First-principles data

transition-state theory on rev-vdW-DF2//r2SCAN+rVV10 (no better than guessing on published processes) predicts that the initial uptake of (cyclopentadienyl)tris(dimethylamido)hafnium after the inhibitor benzotriazole (100 Pa; a layer with a one-molecule gap in each cell wherever it stays) on bare W(110) surface relative to amorphous SiO2 with 4.1 OH nm⁻² (precursor supplied at 10 Pa) (remark: this method missed its lab check on sticking probabilities; first steps on ideal surfaces, not a film's selectivity; one patch of a glass that a learned potential made; the slab has a lower form; this approach missed its lab check on selectivity; uptake on SiO2 is rough; uptake on W(110) may be too high) has an orders of magnitude by which uptake on W(110) is faster than on SiO2 at 150 °C of 0.8, an orders of magnitude by which uptake on W(110) is faster than on SiO2 at 250 °C of 1.8 and an orders of magnitude by which uptake on W(110) is faster than on SiO2 at 350 °C of 1.3.